rev-vdW-DF2 gives the reaction Ru(C6H6)(chd)* → Ru(C6H6)* + chd* on Ru(10-15) precovered with 5.9 NH per nm² (1.69 nm² cell, chd: 1,3-cyclohexadiene) (remark: the barrier may be far too high, as the path may not begin at the reactant's lowest pose; the layer rearranges into a higher form than its reference, and a lower one may exist; the search may have missed a lower arrangement of the layer; DFT didn't follow the whole path) a stretched Ru-C bond length in the TS geometry (bond breaking) of 2.16 Å, a TS imaginary mode frequency with a frozen slab (absolute value) of 113 1/cm, a net Bader charge of the adsorbate at the transition state of -0.52 e and a zero-point vibrational energy correction to the forward reaction barrier of -0.07 eV.